First-principles data

CuSn3O4 (space group P4mm), under biaxial strain of +0.5% in the (001) plane by rev-vdW-DF2 -> mean density of states in a window of roughly ±0.2 eV centred on E_F 0.220 states/eV per atom, strain energy 0.414 meV per atom, half-trace of the in-plane stress tensor (compression negative) 0.932 GPa